Simulation summary

Crystal & Symmetry & Case & Functional & Result \\
\hline
Ga4Sb3As & Cm & - & PBE & Ga–neighbour distance averaged over the 4 closest atoms 2.643 Å \\
AlGaAsSb & Pm & 1:1 superlattice & PBE & Ga–neighbour distance averaged over the 4 closest atoms 2.599 Å; Al–neighbour distance averaged over the 4 closest atoms 2.593 Å \\
InGaAl2N4 & Pm & 2:2 superlattice & PBE & Ga–neighbour distance averaged over the 4 closest atoms 2.001 Å; In–neighbour distance averaged over the 4 closest atoms 2.125 Å \\
ScGaAl2O6 & Cm & 1:1 superlattice & PBEsol & Ga–neighbour distance averaged over the 4 closest atoms 1.839 Å; Sc–neighbour distance averaged over the 4 closest atoms 2.059 Å \\
AlGaPSb & Pm & 2:2 superlattice & PBE & Ga–neighbour distance averaged over the 4 closest atoms 2.548 Å; Al–neighbour distance averaged over the 4 closest atoms 2.545 Å \\
In2AlGaSb2As2 & Pc & 2:2 superlattice & PBEsol & Ga–neighbour distance averaged over the 4 closest atoms 2.596 Å; Al–neighbour distance averaged over the 4 closest atoms 2.612 Å \\
In2AlGaP2As2 & Pm & 3 + 3 superlattice & PBE & Ga–neighbour distance averaged over the 4 closest atoms 2.487 Å; Al–neighbour distance averaged over the 4 closest atoms 2.474 Å \\
AlGaPAs & Pmm2 & 3:3 superlattice & PBEsol & Ga–neighbour distance averaged over the 4 closest atoms 2.406 Å \\
GaAlO3 & Cm & - & PBEsol & Ga–neighbour distance averaged over the 4 closest atoms 1.890 Å \\
Al3Ga3Sb2As4 & Pm & 1:1 superlattice & PBE & Ga–neighbour distance averaged over the 4 closest atoms 2.565 Å; Al–neighbour distance averaged over the 4 closest atoms 2.557 Å \\